1. TaZrHf2Se2Te6 in #1: r²SCAN+D3(BJ) average distance between Ta and its 6 nearest neighbours 2.752 angstrom